Q: What does PBEsol on r2SCAN geometries give for Re at an Ti site in a-TiSi (averaged over the different sites) (remark: not checked against measurements; a learned potential made the glass; sites were chosen for an easy hop of the host's atom)?
A: The barrier to hop into a neighbouring Ti vacancy is 1.31 eV.